Relaxed structures from a DFT study of AlH3(N(CH3)3) adsorbed on Rh(111) precovered with 2.5 Me-amd per nm²

They can include metastable forms and reference structures, such as a clean host or a free molecule. Learned potentials proposed many of the starting structures, and made any amorphous part.

A slab (AlC19H48N9Rh100), relaxed in rev-vdW-DF2 with the first 50 atoms held:
177
Lattice="13.4753 0 0 -6.7377 11.67 0 0 0 25" pbc="T T F"
Rh 0 1.556 6
Rh 2.695 1.556 6
Rh 5.39 1.556 6
Rh 8.085 1.556 6
Rh 10.78 1.556 6
Rh -1.347 3.89 6
Rh 1.348 3.89 6
Rh 4.043 3.89 6
Rh 6.738 3.89 6
Rh 9.433 3.89 6
Rh -2.695 6.224 6
Rh 0 6.224 6
Rh 2.695 6.224 6
Rh 5.39 6.224 6
Rh 8.085 6.224 6
Rh -4.043 8.558 6
Rh -1.347 8.558 6
Rh 1.348 8.558 6
Rh 4.043 8.558 6
Rh 6.738 8.558 6
Rh -5.39 10.892 6
Rh -2.695 10.892 6
Rh 0 10.892 6
Rh 2.695 10.892 6
Rh 5.39 10.892 6
Rh 1.348 0.778 8.2
Rh 4.043 0.778 8.2
Rh 6.738 0.778 8.2
Rh 9.433 0.778 8.2
Rh 12.128 0.778 8.2
Rh 0 3.112 8.2
Rh 2.695 3.112 8.2
Rh 5.39 3.112 8.2
Rh 8.085 3.112 8.2
Rh 10.78 3.112 8.2
Rh -1.347 5.446 8.2
Rh 1.348 5.446 8.2
Rh 4.043 5.446 8.2
Rh 6.738 5.446 8.2
Rh 9.433 5.446 8.2
Rh -2.695 7.78 8.2
Rh 0 7.78 8.2
Rh 2.695 7.78 8.2
Rh 5.39 7.78 8.2
Rh 8.085 7.78 8.2
Rh -4.043 10.114 8.2
Rh -1.347 10.114 8.2
Rh 1.348 10.114 8.2
Rh 4.043 10.114 8.2
Rh 6.738 10.114 8.2
Rh 5.393 0.001 10.335
Rh -4.032 6.999 10.348
Rh 4.032 6.997 10.346
Rh 2.691 0.007 10.372
Rh 8.091 0.015 10.366
Rh 13.465 0.002 10.372
Rh -1.341 2.342 10.36
Rh 1.357 2.324 10.379
Rh 4.04 2.337 10.368
Rh 6.752 2.328 10.359
Rh 9.439 2.335 10.373
Rh -0.001 4.668 10.38
Rh 2.702 4.659 10.396
Rh 5.382 4.66 10.37
Rh 8.094 4.667 10.36
Rh 10.78 4.659 10.407
Rh -1.345 7.007 10.391
Rh 1.34 7.005 10.4
Rh 6.733 7.018 10.371
Rh -2.679 9.326 10.375
Rh 0.004 9.331 10.371
Rh 2.68 9.329 10.372
Rh 5.387 9.335 10.374
Rh 8.074 9.33 10.375
Rh 4.056 11.664 10.368
Rh -0.003 1.53 12.509
Rh 5.411 1.54 12.486
Rh 10.778 1.521 12.502
Rh 6.725 3.909 12.482
Rh -2.726 6.248 12.522
Rh 2.725 6.237 12.526
Rh 5.381 6.231 12.506
Rh 8.071 6.241 12.495
Rh 4.028 8.548 12.504
Rh -4.042 8.562 12.509
Rh -5.367 10.893 12.502
Rh -2.681 10.896 12.493
Rh 0.001 10.919 12.493
Rh 2.696 10.899 12.492
Rh 2.722 1.53 12.649
Rh 8.078 1.566 12.634
Rh -1.44 3.829 12.643
Rh 1.411 3.845 12.579
Rh 9.382 3.905 12.648
Rh -0.005 6.296 12.602
Rh 5.395 10.884 12.643
Rh 4.071 3.879 12.665
Rh -1.344 8.593 12.682
Rh 1.359 8.586 12.662
Rh 6.734 8.572 12.658
H 1.51 3.584 14.19
H -0.149 6.466 14.24
H -1.51 3.654 14.324
Al 0.022 4.657 14.341
N 2.943 1.596 14.701
N 8.115 1.711 14.681
N 4.234 3.538 14.706
N 9.116 3.813 14.688
N 1.229 8.742 14.723
N 6.614 8.736 14.707
N -1.106 8.768 14.738
N 5.493 10.779 14.694
H 10.953 0.76 14.811
H 9.703 5.814 14.808
H 7.325 6.781 14.825
H 0.199 11.662 14.784
H 1.386 0.232 14.94
H 3.259 8.272 14.874
H -3.185 8.66 14.873
H 5.063 5.434 14.958
C 3.788 2.43 15.315
C 8.672 2.731 15.337
C 6.125 9.8 15.35
C 2.329 0.506 15.445
C 7.583 0.596 15.446
H 6.186 4.116 15.355
C 5.127 4.437 15.427
C 0.07 8.918 15.367
C 2.501 8.862 15.423
H 2.871 9.905 15.44
C 11.677 0.223 15.45
C 9.56 4.948 15.476
C 7.191 7.651 15.489
C -2.321 8.822 15.537
H -3.777 11.269 15.451
H 12.454 0.958 15.742
H 2.522 4.8 15.788
H 1.646 11.602 15.824
H 1.75 6.404 15.883
H 8.187 7.906 15.901
H 10.535 4.751 15.959
H -2.465 9.802 16.032
H 6.966 0.927 16.301
H 1.225 2.812 16.328
N 0.467 4.781 16.324
H 8.83 5.233 16.258
H 6.531 7.338 16.321
H -2.349 8.04 16.323
C 1.815 5.417 16.359
H 4.402 11.561 16.36
H 2.09 0.777 16.492
H 4.856 4.546 16.494
H -0.616 6.577 16.536
H 2.468 8.477 16.459
C 4.258 2.11 16.723
C 8.806 2.664 16.846
C 0.043 9.338 16.826
H 4.232 1.029 16.904
H 5.29 2.451 16.868
H -0.469 2.965 16.88
C 0.529 3.424 16.917
C 6.3 9.906 16.852
H -0.609 10.217 16.939
H -1.457 5.122 17.144
C -0.487 5.629 17.074
H 8.905 1.627 17.189
H 9.69 3.218 17.186
H 7.197 9.371 17.184
H 1.033 9.608 17.201
H 6.399 10.953 17.163
H 7.929 3.104 17.352
H 2.146 5.52 17.408
H 5.436 9.478 17.391
H 3.638 2.597 17.496
H -0.373 8.556 17.482
H 0.871 3.483 17.965
H -0.101 5.821 18.09

A slab (AlC19H48N9Rh100), relaxed in rev-vdW-DF2 with the first 50 atoms held:
177
Lattice="13.4753 0 0 -6.7377 11.67 0 0 0 25" pbc="T T F"
Rh 0 1.556 6
Rh 2.695 1.556 6
Rh 5.39 1.556 6
Rh 8.085 1.556 6
Rh 10.78 1.556 6
Rh -1.347 3.89 6
Rh 1.348 3.89 6
Rh 4.043 3.89 6
Rh 6.738 3.89 6
Rh 9.433 3.89 6
Rh -2.695 6.224 6
Rh 0 6.224 6
Rh 2.695 6.224 6
Rh 5.39 6.224 6
Rh 8.085 6.224 6
Rh -4.043 8.558 6
Rh -1.347 8.558 6
Rh 1.348 8.558 6
Rh 4.043 8.558 6
Rh 6.738 8.558 6
Rh -5.39 10.892 6
Rh -2.695 10.892 6
Rh 0 10.892 6
Rh 2.695 10.892 6
Rh 5.39 10.892 6
Rh 1.348 0.778 8.2
Rh 4.043 0.778 8.2
Rh 6.738 0.778 8.2
Rh 9.433 0.778 8.2
Rh 12.128 0.778 8.2
Rh 0 3.112 8.2
Rh 2.695 3.112 8.2
Rh 5.39 3.112 8.2
Rh 8.085 3.112 8.2
Rh 10.78 3.112 8.2
Rh -1.347 5.446 8.2
Rh 1.348 5.446 8.2
Rh 4.043 5.446 8.2
Rh 6.738 5.446 8.2
Rh 9.433 5.446 8.2
Rh -2.695 7.78 8.2
Rh 0 7.78 8.2
Rh 2.695 7.78 8.2
Rh 5.39 7.78 8.2
Rh 8.085 7.78 8.2
Rh -4.043 10.114 8.2
Rh -1.347 10.114 8.2
Rh 1.348 10.114 8.2
Rh 4.043 10.114 8.2
Rh 6.738 10.114 8.2
Rh 4.042 2.324 10.342
Rh 9.429 2.333 10.34
Rh 4.051 6.998 10.337
Rh 0.005 0 10.361
Rh -1.349 2.348 10.368
Rh 1.347 2.348 10.371
Rh 6.736 2.344 10.377
Rh -2.676 4.665 10.371
Rh 0.005 4.677 10.377
Rh 2.682 4.664 10.365
Rh 5.406 4.661 10.369
Rh 8.09 4.671 10.368
Rh -1.343 7.009 10.356
Rh 1.343 7.024 10.375
Rh 6.761 7.005 10.399
Rh 9.426 7.001 10.375
Rh -5.384 9.333 10.386
Rh -2.691 9.337 10.38
Rh 0.004 9.339 10.427
Rh 2.688 9.34 10.372
Rh 5.402 9.325 10.356
Rh -4.067 11.662 10.375
Rh -1.347 11.662 10.373
Rh 1.353 11.663 10.382
Rh 4.03 11.658 10.375
Rh -0.016 1.543 12.492
Rh 2.687 1.574 12.503
Rh 5.375 1.591 12.511
Rh 8.103 1.582 12.509
Rh 10.78 1.561 12.506
Rh 4.039 3.893 12.5
Rh 9.456 3.871 12.492
Rh -2.683 6.204 12.5
Rh 0.01 6.226 12.506
Rh 2.714 6.223 12.492
Rh 5.366 6.223 12.502
Rh -4.048 8.537 12.513
Rh 4.052 8.544 12.48
Rh 5.366 10.905 12.486
Rh 1.351 3.884 12.64
Rh 6.744 3.896 12.64
Rh 8.098 6.198 12.632
Rh 6.719 8.565 12.63
Rh -2.771 10.936 12.598
Rh 0.035 10.964 12.642
Rh -1.325 3.877 12.663
Rh -1.356 8.475 12.665
Rh 1.393 8.553 12.667
Rh -5.45 10.882 12.664
Rh 2.705 10.899 12.653
H -3.026 11.134 14.192
H -1.397 8.27 14.328
H 0.106 11.2 14.305
Al -1.404 10.146 14.376
N -1.103 3.851 14.712
N 1.23 3.873 14.694
N 6.871 4.045 14.688
N 8.219 5.937 14.672
N 1.717 8.602 14.721
N 6.576 8.756 14.679
N 2.709 10.707 14.705
N -5.794 10.807 14.713
H 5.473 2.509 14.84
H 10.302 4.07 14.844
H 3.293 4.199 14.788
H 5.799 6.814 14.759
H -4.353 7.806 14.79
H 1.919 0.974 14.872
H 9.702 1.093 14.899
H 0.622 6.836 14.952
C 7.667 4.91 15.323
H 2.353 6.659 15.303
C 2.401 9.576 15.34
C 6.967 9.851 15.329
C 1.175 0.383 15.43
C 0.07 3.801 15.353
C 9.017 6.899 15.41
C 1.487 7.342 15.413
C 5.803 7.732 15.371
C 9.945 0.176 15.462
H 0.256 1 15.488
C 6.257 2.979 15.459
C 11.151 3.84 15.507
C 2.475 3.865 15.451
H 4.75 8.036 15.498
H 11.048 0.154 15.574
H -3.434 6.525 15.611
H 6.991 2.186 15.715
H 2.744 2.853 15.814
H 10.952 2.853 15.966
H -3.799 9.887 16.038
H 3.963 0.506 16.074
H -2.302 4.601 16.31
H 2.449 4.553 16.316
H 5.783 3.347 16.39
H 8.544 7.2 16.364
H 6.229 7.462 16.355
N -1.753 10.34 16.37
H 1.554 0.228 16.46
H 9.479 0.261 16.462
H 5.699 0.656 16.464
H 1.276 7.469 16.491
H -2.778 8.501 16.524
C 4.778 0.106 16.69
C -2.978 9.566 16.696
C 7.937 4.705 16.8
C 2.866 9.38 16.776
C 6.612 10.056 16.789
C 0.079 3.657 16.863
H 3.176 8.341 16.943
H -0.429 8.777 16.895
H 0.281 10.418 16.891
H 6.107 11.024 16.925
H 8.076 3.637 17.019
H 3.722 10.025 16.993
H 8.838 5.234 17.125
H -0.782 3.073 17.209
H 0.988 3.156 17.211
H 5.953 9.272 17.17
C -0.606 9.83 17.152
H 0.029 4.644 17.357
H 7.093 5.06 17.416
H 7.516 10.077 17.421
H 2.086 9.606 17.521
H 4.531 0.214 17.761
H -3.248 9.727 17.754
H -0.811 9.92 18.233

A slab (AlC19H48N9Rh100), relaxed in rev-vdW-DF2 with the first 50 atoms held:
177
Lattice="13.4753 0 0 -6.7377 11.67 0 0 0 25" pbc="T T F"
Rh 0 1.556 6
Rh 2.695 1.556 6
Rh 5.39 1.556 6
Rh 8.085 1.556 6
Rh 10.78 1.556 6
Rh -1.347 3.89 6
Rh 1.348 3.89 6
Rh 4.043 3.89 6
Rh 6.738 3.89 6
Rh 9.433 3.89 6
Rh -2.695 6.224 6
Rh 0 6.224 6
Rh 2.695 6.224 6
Rh 5.39 6.224 6
Rh 8.085 6.224 6
Rh -4.043 8.558 6
Rh -1.347 8.558 6
Rh 1.348 8.558 6
Rh 4.043 8.558 6
Rh 6.738 8.558 6
Rh -5.39 10.892 6
Rh -2.695 10.892 6
Rh 0 10.892 6
Rh 2.695 10.892 6
Rh 5.39 10.892 6
Rh 1.348 0.778 8.2
Rh 4.043 0.778 8.2
Rh 6.738 0.778 8.2
Rh 9.433 0.778 8.2
Rh 12.128 0.778 8.2
Rh 0 3.112 8.2
Rh 2.695 3.112 8.2
Rh 5.39 3.112 8.2
Rh 8.085 3.112 8.2
Rh 10.78 3.112 8.2
Rh -1.347 5.446 8.2
Rh 1.348 5.446 8.2
Rh 4.043 5.446 8.2
Rh 6.738 5.446 8.2
Rh 9.433 5.446 8.2
Rh -2.695 7.78 8.2
Rh 0 7.78 8.2
Rh 2.695 7.78 8.2
Rh 5.39 7.78 8.2
Rh 8.085 7.78 8.2
Rh -4.043 10.114 8.2
Rh -1.347 10.114 8.2
Rh 1.348 10.114 8.2
Rh 4.043 10.114 8.2
Rh 6.738 10.114 8.2
Rh 6.739 2.338 10.336
Rh 2.69 9.333 10.341
Rh 0.002 0.01 10.376
Rh 10.795 0 10.377
Rh -1.344 2.344 10.366
Rh 1.342 2.338 10.354
Rh 4.039 2.342 10.363
Rh 9.436 2.346 10.369
Rh 0.001 4.671 10.388
Rh 2.713 4.661 10.385
Rh 5.394 4.671 10.375
Rh 8.082 4.667 10.377
Rh 10.777 4.663 10.393
Rh -1.341 7.001 10.408
Rh 1.348 6.99 10.372
Rh 4.047 6.993 10.359
Rh 6.733 6.99 10.415
Rh 9.425 6.99 10.372
Rh -5.392 9.348 10.364
Rh -2.684 9.321 10.359
Rh -0.003 9.33 10.374
Rh 5.395 9.352 10.367
Rh -4.051 11.665 10.376
Rh -1.337 11.658 10.359
Rh 1.337 11.661 10.368
Rh 2.698 1.533 12.507
Rh 5.396 1.543 12.483
Rh 8.073 1.55 12.493
Rh 10.764 1.531 12.509
Rh 0 1.558 12.51
Rh 6.734 3.866 12.499
Rh -2.705 6.247 12.51
Rh 2.697 6.256 12.513
Rh -4.048 8.568 12.49
Rh 1.381 8.578 12.517
Rh 4.027 8.584 12.491
Rh 6.737 8.553 12.495
Rh -2.713 10.908 12.488
Rh 2.692 10.892 12.504
Rh -1.433 3.836 12.629
Rh 1.445 3.838 12.584
Rh 8.087 6.229 12.643
Rh 5.357 6.251 12.638
Rh -1.367 8.593 12.644
Rh -5.398 10.892 12.65
Rh -0.005 10.898 12.645
Rh 4.104 3.886 12.663
Rh 9.392 3.895 12.657
Rh 0.012 6.317 12.658
Rh 5.396 10.894 12.662
H 1.755 3.712 14.172
H -1.617 3.757 14.274
Al 0.042 4.594 14.334
H 0.193 6.419 14.337
H 4.792 1.848 14.707
N 4.579 3.933 14.689
N 9.129 3.985 14.706
N 8.255 6.142 14.692
N 4.835 6.237 14.652
H 4.788 8.329 14.692
N -1.365 8.808 14.688
N -0.117 10.771 14.689
N -5.546 10.885 14.706
N 5.596 10.891 14.719
H 7.393 1.027 14.81
H 9.55 1.948 14.783
H -2.739 7.244 14.813
H 7.248 7.968 14.802
H -3.466 10.66 14.776
H 3.52 10.701 14.832
C 4.732 5.091 15.334
C -0.671 9.747 15.339
C 4.701 2.683 15.428
C 8.738 5.088 15.352
C 7.874 7.326 15.444
C 4.575 7.481 15.367
C 6.768 10.906 15.365
C 7.267 0.149 15.463
C 9.465 2.799 15.477
C -2.046 7.796 15.47
C -4.3 10.879 15.465
C 4.367 10.915 15.505
H 1.089 2.238 15.702
H 3.515 7.561 15.677
H 8.749 7.93 15.745
H 1.535 11.523 15.818
H 2.652 0.193 15.929
H -1.336 7.052 15.878
H 10.92 0.238 15.961
H -0.666 2.219 15.993
H 3.803 2.463 16.042
H 10.445 2.878 15.991
H 5.594 2.663 16.078
H 2.357 4.274 16.125
H 8.694 2.551 16.23
H 6.661 0.464 16.332
N 0.262 4.105 16.304
H 5.217 7.612 16.258
H -2.624 8.229 16.308
H -4.287 10.105 16.255
H 4.356 10.154 16.307
C 0.292 2.615 16.359
H 7.292 7.082 16.351
H -1.798 4.304 16.738
H 1.535 5.747 16.709
C 1.558 4.649 16.776
C 4.789 5.145 16.849
C -0.512 9.647 16.843
C 8.855 5.167 16.863
C 6.769 10.916 16.883
C -0.835 4.602 17.168
H 5.762 5.537 17.184
H -0.791 5.697 17.222
H 4.027 5.834 17.242
H 9.296 6.129 17.163
H -0.517 8.6 17.17
H 0.432 10.098 17.169
H 4.638 4.165 17.311
H 9.475 4.362 17.27
H 6.68 9.887 17.275
H -5.783 11.344 17.286
H 5.923 11.489 17.281
H 0.465 2.292 17.401
H 7.869 5.097 17.351
H -1.332 10.164 17.373
H 1.742 4.342 17.82
H -0.734 4.182 18.183

A slab (AlC19H48N9Rh100), relaxed in rev-vdW-DF2 with the first 50 atoms held:
177
Lattice="13.4753 0 0 -6.7377 11.67 0 0 0 32.5" pbc="T T F"
Rh 0 1.556 6
Rh 2.695 1.556 6
Rh 5.39 1.556 6
Rh 8.085 1.556 6
Rh 10.78 1.556 6
Rh -1.347 3.89 6
Rh 1.348 3.89 6
Rh 4.043 3.89 6
Rh 6.738 3.89 6
Rh 9.433 3.89 6
Rh -2.695 6.224 6
Rh 0 6.224 6
Rh 2.695 6.224 6
Rh 5.39 6.224 6
Rh 8.085 6.224 6
Rh -4.043 8.558 6
Rh -1.347 8.558 6
Rh 1.348 8.558 6
Rh 4.043 8.558 6
Rh 6.738 8.558 6
Rh -5.39 10.892 6
Rh -2.695 10.892 6
Rh 0 10.892 6
Rh 2.695 10.892 6
Rh 5.39 10.892 6
Rh 1.348 0.778 8.2
Rh 4.043 0.778 8.2
Rh 6.738 0.778 8.2
Rh 9.433 0.778 8.2
Rh 12.128 0.778 8.2
Rh 0 3.112 8.2
Rh 2.695 3.112 8.2
Rh 5.39 3.112 8.2
Rh 8.085 3.112 8.2
Rh 10.78 3.112 8.2
Rh -1.347 5.446 8.2
Rh 1.348 5.446 8.2
Rh 4.043 5.446 8.2
Rh 6.738 5.446 8.2
Rh 9.433 5.446 8.2
Rh -2.695 7.78 8.2
Rh 0 7.78 8.2
Rh 2.695 7.78 8.2
Rh 5.39 7.78 8.2
Rh 8.085 7.78 8.2
Rh -4.043 10.114 8.2
Rh -1.347 10.114 8.2
Rh 1.348 10.114 8.2
Rh 4.043 10.114 8.2
Rh 6.738 10.114 8.2
Rh 1.348 2.337 10.344
Rh 8.088 4.668 10.345
Rh -0.001 9.336 10.344
Rh 5.391 9.336 10.345
Rh 2.697 0.004 10.372
Rh -1.349 2.346 10.382
Rh 6.749 2.321 10.374
Rh 9.42 2.325 10.373
Rh 4.048 2.351 10.377
Rh -2.678 4.654 10.373
Rh 0.004 4.668 10.373
Rh 2.71 4.659 10.372
Rh 5.392 4.666 10.375
Rh -4.038 7.008 10.355
Rh -1.331 6.993 10.374
Rh 1.344 6.988 10.378
Rh 4.055 6.996 10.377
Rh 6.723 6.994 10.38
Rh 2.693 9.348 10.376
Rh -5.393 9.353 10.381
Rh -2.696 9.35 10.375
Rh -6.723 11.667 10.377
Rh -1.363 11.666 10.377
Rh 1.346 11.667 10.375
Rh 4.033 11.665 10.379
Rh 0.008 1.562 12.511
Rh 2.693 1.574 12.506
Rh 5.391 1.554 12.505
Rh 10.803 1.562 12.508
Rh 1.359 3.879 12.506
Rh 6.759 3.886 12.499
Rh 9.427 3.901 12.512
Rh -2.728 6.234 12.521
Rh 2.684 6.24 12.51
Rh 8.098 6.219 12.517
Rh -4.049 8.523 12.518
Rh -1.353 8.549 12.509
Rh 1.339 8.559 12.506
Rh 4.04 8.563 12.509
Rh 6.735 8.556 12.514
Rh -0.018 10.876 12.506
Rh 5.398 10.892 12.509
Rh 8.095 1.55 12.64
Rh -1.342 3.898 12.643
Rh 4.046 3.898 12.644
Rh -0.009 6.223 12.64
Rh -5.378 10.89 12.649
Rh -2.699 10.883 12.638
Rh 5.383 6.222 12.653
Rh 2.697 10.899 12.651
N 8.172 1.405 14.685
N 4.123 4.042 14.689
N -1.271 4.072 14.68
N 5.316 6.049 14.693
N -0.052 6.056 14.676
N -2.849 10.848 14.68
N -5.183 10.935 14.688
N 2.592 11.047 14.696
H 2.766 2.454 14.813
H 10.817 2.514 14.804
H 6.846 3.016 14.796
H 0.715 7.994 14.817
H 6.096 7.984 14.824
H 3.362 9.106 14.817
H -0.792 10.464 14.76
H 6.211 10.792 14.796
C 8.812 0.429 15.338
C -0.571 5.012 15.328
C 4.8 4.997 15.337
C -4.011 10.939 15.335
C 0.642 7.086 15.441
C -1.614 10.728 15.448
C 7.558 2.483 15.451
C 3.505 2.966 15.456
C 11.526 3.046 15.462
C 5.979 7.095 15.467
C 3.179 9.966 15.483
C 7.063 10.985 15.47
H 1.676 6.784 15.701
H 4.243 2.204 15.775
H 8.3 3.23 15.798
H 6.994 6.795 15.793
H 5.406 0.013 15.935
H 0.159 0.313 15.922
H -1.247 2.29 15.866
H 4.152 10.248 15.929
H -1.674 9.932 16.213
H 6.988 2.105 16.321
H 2.965 3.341 16.345
H 10.945 3.482 16.296
H 5.387 7.397 16.35
H 2.503 9.625 16.289
H 7.044 10.22 16.268
H 0.098 7.359 16.363
C 8.968 0.529 16.842
C -0.358 4.889 16.822
C 4.999 4.885 16.835
C -4.01 11.048 16.845
H -0.381 3.839 17.138
H 0.617 5.302 17.109
H 5.964 5.314 17.13
H 1.908 0.02 17.191
H 9.882 0.024 17.179
H 9.028 1.579 17.151
H 4.974 3.838 17.16
H -3.071 11.47 17.216
H -4.142 10.058 17.312
H 8.116 0.068 17.372
H -1.129 5.436 17.392
H 4.213 5.427 17.389
H 8.841 4.58 18.24
H 10.937 3.511 18.617
H 7.959 3.14 18.862
C 8.424 4.103 19.139
H -2.668 6.24 19.216
H 10.18 2.036 19.31
C 10.572 3.042 19.54
H 7.663 4.764 19.576
N 9.509 3.892 20.128
H 11.403 2.958 20.254
Al -3.159 5.711 20.66
H 8.53 2.255 21.088
C 8.964 3.238 21.342
H 9.021 6.429 21.289
H -2.005 5.229 21.674
H 8.191 3.881 21.782
H 9.775 3.103 22.071
